{"formula": "B4 Al₀.₇₅Sc₀.₂₅N with 2.08% P occupancy of the anion site", "case": "σ = 0, single SQS configuration, Al₃₆Sc₁₂PN₄₇", "xc": "DFT-HSE06", "remark": "the same calculation in r2SCAN+rVV10 missed its lab check", "kt2 (electromechanical coupling) [%]": 15.4}
{"formula": "lone Fe atom on substrate-free pristine single-layer graphene", "case": "adatom binding site, substrate supercell of 72 atoms", "xc": "r²SCAN+rVV10", "work function Φ from the vacuum level on the atom's side [eV]": 4.24}
{"formula": "amorphous WO₃ surface bearing 4.1 OH groups per square nanometer, a model of the native oxide on W metal", "case": "bis(ethylcyclopentadienyl)ruthenium adsorbed on a full inhibitor layer of acetic acid (bound by AcOH + OH* → C2H3O2* + H2O; 3.4 per nm²), less one molecule per cell,, lateral cell area: 1.46 nm²", "xc": "transition-state theory on HSE06-D3(BJ)//r²SCAN+rVV10", "remark": "not checked against measurements; its electronic state is in doubt; one patch of a glass that a learned potential made; with estimated vibrations", "Arrhenius activation energy of molecular desorption at 250 °C [eV]": 0.98, "log10 k_des (k_des in s⁻¹) for desorption of the intact molecule at 150 °C": 6.6, "log10 k_des (k_des in s⁻¹) for desorption of the intact molecule at 250 °C": 8.8, "log10 k_des (k_des in s⁻¹) for desorption of the intact molecule at 350 °C": 10.3}
{"formula": "amorphous InGaZnO4 (cooled at 270 K/ps)", "case": "O atom (neighbours Zn at 1.92 Å (which has 5 O), Zn at 1.97 Å (4 O), In at 2.02 Å (5 O); 3.97 Å from the defect) at an O vacancy holding one H (charge -1; as H on metal; the missing O was bonded to 1 In, 1 Ga and 1 Zn; nearest metals Zn at 1.5 Å, Ga at 2.0 Å, In at 2.8 Å, In at 3.2 Å and Ga at 3.3 Å)", "xc": "DFT-r2SCAN", "remark": "such values missed their lab check; a learned potential made the glass; it may ionize in a larger cell; metals trap two of the electrons, and in HSE06 such forms are almost never as stable as charge +1; the sign means little, as η is near 1", "NQCC C_Q for ¹⁷O [MHz]": -2.56, "η (EFG)": 0.89}
{"formula": "hydroxylated m-HfO₂(1̄11) with terminal and bridging OH coverages of 2.3 and 2.3 nm⁻²", "case": "surface Hf atom (bonded to 6 O, and to N of the adsorbate; 1.7 Å below the adsorbate-free surface's top heavy atom; one of 2 alike) beside intact adsorbed Hf(NEtMe)4, adsorbed at an areal density of 0.76/nm²", "xc": "r²SCAN on r²SCAN+rVV10 geometries", "Hf Bader charge (ground state) [e]": 2.65, "Bader charge of Hf with the core hole (hole charge included) [e]": 2.77, "peak-to-peak variation of the initial-state hafnium 4f7/2 shift among like atoms [eV]": 0.19}
{"formula": "zinc-blende GaAs", "sg": "F-43m", "case": "As on Ga's site next to N on As's site, charge 0, atom: As with 3 As at 2.49 Å and 1 N at 3.00 Å, part of the defect", "xc": "HSE06 ΔSCF on r²SCAN geometries", "remark": "such values missed their lab check; one k-point can split like atoms by about 0.3 eV", "ΔBE(As 3d) vs. defect-free bulk [eV]": 1.05}
{"formula": "gaseous HfF4(CO)", "case": "name: carbonyltetrafluorohafnium", "xc": "r²SCAN-D4//ωB97X-D3(BJ)", "remark": "not checked against measurements; DFT may falsely share the charge between the ion's pieces", "adiabatic ionization energy (cation is a weakly bound complex of fragments) [eV]": 12.02}
{"formula": "atomic H adsorbed on Si(111), with one H on each top Si atom", "case": "areal density of adsorbates: 0.87 nm⁻²", "xc": "r²SCAN+rVV10", "remark": "at best metastable, as a reacted form is lower in r2SCAN+rVV10; a bond of the surface opens", "substrate deformation energy E_def,sub [eV]": 1.92, "interaction energy between the deformed adsorbate and the deformed surface [eV]": -2.73, "change in nonlocal dispersion energy on adsorption [eV]": -0.03, "change in zero-point energy upon adsorption [eV]": 0.21, "highest adsorbate harmonic frequency [cm^-1]": 2048}
{"formula": "polar orthorhombic (Pca21) ZrO₂ with Y on 6.25% of the cation sites and Ta on 6.25% of the cation sites", "case": "film orientation (001), biaxial strain -2%, one Zr₂₈Y₂Ta₂O₆₄ SQS, switching path: uniform, polar ↔ spacer layer swap", "xc": "r²SCAN+rVV10", "remark": "not checked against measurements", "barrier height for polarization switching [meV per formula unit]": 40.2, "energy difference between the reversed and initial states at fixed dopant positions [meV per formula unit]": -2.0, "spontaneous polarization Ps (half the switched charge along c) [μC cm⁻²]": 59.9}
{"formula": "amorphous Si₄₄N₆₂H₂₆ (a model of SiN:H at 20 at.% H concentration)", "case": "reaction Si-N + NH3 → Si-NH2 + H-N of one molecule with one Si-N bond, single typical site: bond length 1.71 Å, Si under attack with 4 N neighbors, departing N with 3 Si neighbors and angles to the bond of 111° and 131°", "xc": "r²SCAN+rVV10", "remark": "the glass is a bond-switching model", "zero-point vibrational energy correction for the pre-reactive complex with respect to the separated molecule and glass [eV]": 0.15}
{"formula": "MoOClBr → MoOCl + Br (gas phase)", "xc": "PBE0-D3(BJ)//ωB97X-D3(BJ)", "remark": "not checked against measurements", "bond cleavage energy at 0 K [eV]": 3.79}
{"formula": "non-crystalline SiO₂ with 4.1 surface OH groups per square nanometer", "case": "reaction O-[C3H9Si]* + Mo(NMe2)4 → O-Mo(NMe2)3* + [C3H9Si]NMe2 (Mo(NMe2)4 = tetrakis(dimethylamido)molybdenum) at a full inhibitor layer of (dimethylamino)trimethylsilane (bound by SiMe3(NMe2) + H* → SiC3H9* + C2H7N; 2.8 per nm²), 10 Pa gas pressure, 1.45 nm² cell", "xc": "transition-state theory on ωB97M-V//r²SCAN+rVV10", "remark": "not checked against measurements; one patch of a glass that a learned potential made; the slab has a lower form; with estimated vibrations", "log10 of the rate constant from the adsorbed state in s⁻¹ at 250 °C": -14.9}
{"formula": "bare rutile TiO2(110)", "case": "reaction Ti(HCOO)4* + 4 H* (on O) → Ti vacancy holding 4 H + Ti(HCOO)4(g) at a top Ti atom (originally bonded to 5 O), 1.15 nm² cell", "xc": "ωB97M-V//r²SCAN+rVV10", "remark": "not checked against measurements; a state may be metastable; sensitive to the slab's thickness", "etch product desorption energy [eV]": 3.74}
{"formula": "CH₃CH(C)NC(CH₃)O* fragmentation step giving CH₃C(O)N* + CH₃CHC* on an Co(0001) slab", "xc": "harmonic transition-state theory on RPBE//rev-vdW-DF2", "log10 of the rate constant of the forward reaction in s⁻¹ at 200 °C": 2.2, "log10 of the rate constant of the forward reaction in s⁻¹ at 300 °C": 4.1, "log10 of the rate constant of the forward reaction in s⁻¹ at 400 °C": 5.5, "log10 of the reverse rate constant in s⁻¹ at 300 °C, per site at unit coverages": -0.3}
{"formula": "AlF2 adsorbed on Al/Co-terminated CoAl(110)", "xc": "rev-vdW-DF2", "shortest Al–Co bond length between adsorbate and surface [angstrom]": 2.45, "nearest-neighbour distance from adsorbate Al to surface Al [angstrom]": 2.67, "shortest F–Al bond length between adsorbate and surface [angstrom]": 1.98, "maximum Al–F bond distance in the adsorbate [angstrom]": 1.79}
{"formula": "Ti", "sg": "P6₃/mmc", "case": "carbon hopping between interstitial positions", "xc": "RPBE on rescaled r²SCAN geometries", "remark": "the same calculation in r2SCAN missed its lab check on diffusivities", "Em in the (001) plane (w/o ZPE) [eV]": 1.85, "activation energy for migration in the (001) plane including r2SCAN zero-point energy [eV]": 1.81}
{"formula": "the reaction CH3C(C)C(CH)(CH3)O* → CH3C(C)C(C)(CH3)O* + H* on Ru(0001)", "xc": "harmonic transition-state theory on rev-vdW-DF2", "remark": "this method missed its lab check on barriers", "log10 of the rate constant of the forward reaction in s⁻¹ at 200 °C": 11.3, "log10 of the rate constant of the forward reaction in s⁻¹ at 300 °C": 11.7, "log10 of the rate constant of the forward reaction in s⁻¹ at 400 °C": 11.9, "log10 of the reverse rate constant in s⁻¹ at 300 °C, per site at unit coverages": 7.5}
{"formula": "SiO₂ glass with six Si atoms per OH group (represented by Si₃₆O₇₅H₆)", "case": "one H2O molecule", "xc": "transition-state theory on rev-vdW-DF2 on r²SCAN+rVV10 geometries", "remark": "not checked against measurements; the glass is a bond-switching model; may hold only below about 10^1 Pa; uncertain by an order of magnitude or more; a real film may be far more permeable; in some cells a lower path may be missing", "log₁₀[P/(mol m⁻¹ s⁻¹ Pa⁻¹)] for the dilute gas at 25 °C, 5-cell median": -21.9}
{"formula": "gas-phase dissociative ionization e⁻ + RhCp(C2Me2)(CO) → RhCp(C2Me2)⁺ + CO + 2 e⁻", "case": "C2Me2: 2-butyne", "xc": "PBE0-D3(BJ)//ωB97X-D3(BJ)", "remark": "not checked against measurements", "0 K thermochemical limit for the reaction [eV]": 8.24}
{"formula": "the gas-phase dissociative electron attachment e⁻ + CuCl(CNMe) → Cu(CNMe)⁻ (as loosely held pieces) + Cl", "case": "CNMe: methyl isocyanide", "xc": "r²SCAN-D4//ωB97X-D3(BJ)", "remark": "not checked against measurements", "0 K thermochemical limit for the reaction [eV]": 4.71}
{"formula": "amorphous In-Ga-Zn oxide (In:Ga:Zn = 2:1:1)", "case": "O atom (bonded to 3 In and 1 Ga; 2.57 Å from the defect) at an O vacancy holding two H (charge +2; as one H on metal and a hydroxyl; the missing O was bonded to 4 In; nearest metals In at 2.0 Å, In at 2.3 Å, In at 2.4 Å, In at 2.7 Å and In at 3.6 Å)", "xc": "LAK on r²SCAN geometries", "remark": "such values missed their lab check; a learned potential made the glass", "NQCC C_Q for ¹⁷O [MHz]": -2.21}
{"formula": "AlN(0001) with every outermost Al atom capped, 75% by NH₂ and 25% by NH₃", "case": "reaction N-H* + HfCp2Me2 → N-Hf(C5H5)2Me* + CH4 (HfCp2Me2 = bis(cyclopentadienyl)dimethylhafnium), 10 Pa gas pressure, 1.00 nm² cell", "xc": "transition-state theory on r²SCAN+rVV10", "remark": "this method missed its lab check on sticking probabilities; a higher saddle may lie on the way; an approximate top, which may be no true saddle; the polar slab has an unscreened field; the saddle may be that of another motion; with estimated vibrations", "Arrhenius parameter Ea for the rate constant from the adsorbed state at 250 °C [eV]": 2.23, "base-10 logarithm of the Arrhenius A factor for reaction from the adsorbed precursor state in s⁻¹ at 250 °C": 11.9, "log10 of the rate constant from the adsorbed state in s⁻¹ at 250 °C": -9.6, "log10 of the back-reaction rate constant in s⁻¹ at 250 °C": -5.8, "log10 of the probability of reaction per gas-surface collision at 250 °C": -21.3}
{"formula": "fragmentation of adsorbed SiI₂N(CH₃)₂ into N(CH₃)₂ and SiI₂ adspecies on Si-terminated NbSi₂(101̄2)", "xc": "harmonic transition-state theory on RPBE//rev-vdW-DF2", "log10 of the rate constant of the forward reaction in s⁻¹ at 200 °C": 7.7, "log10 of the rate constant of the forward reaction in s⁻¹ at 300 °C": 8.6, "log10 of the rate constant of the forward reaction in s⁻¹ at 400 °C": 9.3}
{"formula": "rupture of the silicon–oxygen bond of the low-k organosilicate model compound Si(CH₃)₂(OH)-OSi(OH)₃ by the combined action of HF and H₃O⁺ in an aqueous medium", "case": "1 M pre-complexed etchant, +3 explicit H2O, direct reaction, no adduct formed", "xc": "ωB97M-V/C-PCM//B3LYP-D4", "remark": "this method missed its lab check", "ΔG(separated reactants → reactant complex) at 25 °C [kJ/mol]": 15.7, "Gibbs free energy of the transition state (Si–F formation, Si–O cleavage, 3 H transfers) relative to the separated reactants at 25 °C [kJ/mol]": 85.2, "relative free energy of the product complex (PC) at 25 °C, with the sum of the isolated reactants set to zero [kJ/mol]": 5.4}
{"formula": "zinc-blende Si₀.₅Ge₀.₅", "sg": "F4̄3m", "case": "point defect Geᵢ, an ordered alloy, charge +1, spin 1/2, about Cs symmetry, nucleus: Si with 4 Ge at 2.42 to 2.44 Å, 2.84 Å from the atom with the most spin", "xc": "PBEsol on HSE06 geometries", "remark": "this charge is never the stable one", "net unpaired spin inside the atomic Voronoi polyhedron [electrons]": 0.010}
{"formula": "4H-SiC", "sg": "P6₃mc", "case": "point defect Ge_Si, 4H phase, neutral defects on hexagonal Si sites, average over crystal directions", "xc": "r²SCAN + T-matrix and Boltzmann transport", "remark": "this method missed its lab check", "defect concentration giving ΔκL/κL,0 = −10% at 300 K [cm^-3]": 5.6e+18, "defect concentration giving ΔκL/κL,0 = −50% at 300 K [cm^-3]": 1.1e+20}
{"formula": "amorphous Ga2O3", "case": "O atom (neighbours Ga at 1.84 Å (which has 4 O), Ga at 1.87 Å (4 O), Ga at 2.22 Å (5 O); 2.76 Å from the defect) at an O vacancy holding one H (charge 0; as H on metal; the missing O was bonded to 3 Ga; nearest metals Ga at 1.8 Å, Ga at 2.0 Å, Ga at 2.1 Å, Ga at 3.2 Å and Ga at 3.4 Å)", "xc": "DFT-r2SCAN", "remark": "a learned potential made the glass; this form is never the stable one in HSE06", "spin-up minus spin-down s-electron count in the atomic PAW sphere [electrons]": 0.004, "on-site p spin magnetisation within the PAW radius [electrons]": 0.028}
{"formula": "Zr₅ZnSb₃", "sg": "P6₃/mcm", "case": "r2SCAN-relaxed structure", "xc": "LAK", "ρ₀λ product along a (constant mean free path approximation) [×10⁻¹⁶ Ω m²]": 31.6, "ρ₀λ product along c (constant mean free path approximation) [×10⁻¹⁶ Ω m²]": 25.6, "ρ×λ figure of merit (constant mean free path, from the isotropic average of the conductivity tensor) [×10⁻¹⁶ Ω m²]": 29.3}
{"formula": "beta-Si3N4", "sg": "P63/m", "case": "Mg on Si's site next to Mg on Si's site, charge -2, C1 symmetry", "xc": "HSE06 at r²SCAN's lattice", "remark": "the defect has a further local mode, which wasn't calculated; further local modes may be missing", "⟨d(Mg–N)⟩ over 3 N neighbors of the defect Mg [angstrom]": 1.928}
{"formula": "CO2 adsorbed on Si-terminated ZrSi2(021) (axes c < a < b)", "xc": "rev-vdW-DF2", "shortest O–Zr bond length between adsorbate and surface [angstrom]": 2.22, "shortest C–Si bond length between adsorbate and surface [angstrom]": 1.96, "shortest C–Zr bond length between adsorbate and surface [angstrom]": 2.66, "r(O–C) within the adsorbate [angstrom]": 1.28}
{"formula": "gas-phase ion-pair formation e⁻ + RhCp(NH3) → Rh(NH3)⁺ + Cp⁻ + e⁻", "xc": "r²SCAN-D4//ωB97X-D3(BJ)", "remark": "not checked against measurements", "0 K thermochemical limit for the reaction [eV]": 7.89}
{"formula": "Co(tmeda)Cl adsorbed on Co/Si-terminated CoSi(100) precovered with 16.6 Si per nm²", "case": "1.56 nm² cell, tmeda: tetramethylethylenediamine", "xc": "r²SCAN+rVV10//rev-vdW-DF2", "remark": "the same calculation in rev-vdW-DF2 missed its lab check on clean surfaces; an adsorbed state may be short-lived; the slab's lower magnetic state isn't used; it binds differently on the clean surface", "E_ads − E_ads(clean surface), positive if weaker [eV]": 0.12}